Computed values

Ni2Al3 (space group P-3m1), interstitial Cl, under 1 bar of Cl2, if no compound forms | RPBE on rescaled r²SCAN geometries (remark: not checked against measurements; the lowest interstitial has a host atom off its site, which may take a high barrier to reach; in the undisturbed crystal it would dissolve less, bind to vacancies much more strongly and perhaps move faster) | log₁₀ c$_{eq}$ (dissolved Cl atoms per host atom, T = 100 °C): -31.9 | log₁₀ c$_{eq}$ (dissolved Cl atoms per host atom, T = 400 °C): -19.4 | log₁₀ c$_{eq}$ (dissolved Cl atoms per host atom, T = 800 °C): -13.5
TaSi2 (space group P6222), interstitial Cl, under 1 bar of Cl2, if no compound forms | PBEsol on rescaled r²SCAN geometries (remark: not checked against measurements) | log₁₀ c$_{eq}$ (dissolved Cl atoms per host atom, T = 100 °C): -89.7 | log₁₀ c$_{eq}$ (dissolved Cl atoms per host atom, T = 400 °C): -51.7 | log₁₀ c$_{eq}$ (dissolved Cl atoms per host atom, T = 800 °C): -34.0